HSE06 predicts that Na2PdP2 [Cmcm] has a calculated electronic band gap of 0.81 eV.

HSE06 predicts that thallous formate [C2/c] has a calculated electronic band gap of 3.97 eV.

HSE06 gives LiMoN2H [P3m1] a calculated electronic band gap of 0.37 eV.

HSE06 predicts that Li5Al3Si2P2 [P-4m2] has a calculated electronic band gap of 1.03 eV.

r2SCANh gives Ca2AlVO6 [P21/c] a calculated electronic band gap of 2.75 eV.

HSE06 predicts that ordered CuIn0.5Ga0.5O2 [R-3m] has a calculated electronic band gap of 1.88 eV.

DD-r2SCANH with spin-orbit coupling predicts that ordered PbZr0.5Ti0.5O3 [I4mm] has a calculated electronic band gap of 3.58 eV.

HSE06 gives rhombohedral PbZrO3 [R3m] a calculated electronic band gap of 4.18 eV.

HSE06 predicts that Y4N2S3 [C2/m] has a calculated electronic band gap of 2.30 eV.

HSE06 gives calcium dioxide [C2/c] a calculated electronic band gap of 5.27 eV.

r2SCAN gives ScCrB4 [Cmmm] a calculated electronic band gap of 0.00 eV.

HSE06 gives Zn2Si2O3(BO3)2 [P-4] a calculated electronic band gap of 5.47 eV.